DFT results

Formula & Symmetry & System & Functional & Defect formation energy [eV] \\
\hline
NaAg$_2$Br$_2$I & P3m1, No. 156 & $\mathrm{Va_{I}}^{0}$ defect, vs. pure elements, 24 atoms/cell & DFT (PBEsol) & 2.36 \\